Q: What does r²SCAN give for anti-Ruddlesden-Popper Ca4P2O?
A: The enthalpy of formation is -1.91 eV per atom.

Q: What does r²SCAN give for tetragonal BaBe2As2 (I4/mcm, #140)?
A: The enthalpy of formation is -0.72 eV per atom.

Q: What does r²SCAN give for hexagonal PdBi (P63/mmc, #194)?
A: The enthalpy of formation is -0.30 eV per atom.

Q: What does r2SCAN+rVV10 give for Sr3Fe2O5 (Immm)?
A: The enthalpy of formation is -2.45 eV per atom.

Q: What does r2SCANh give for triclinic Ca2(SO3)(SO4) (P-1, #2)?
A: The enthalpy of formation is -2.36 eV per atom.

Q: What does r²SCAN give for rhombohedral CoPtH2 (R-3m, #166)?
A: The enthalpy of formation is 0.03 eV per atom.

Task: estimate the r2SCAN+rVV10 result for PbZnIn2Se4 (I222).
Answer: enthalpy of formation -0.58 eV per atom

Task: estimate the r²SCAN result for trigonal CsCd2Br5 (P31m, #157).
Answer: enthalpy of formation -1.28 eV per atom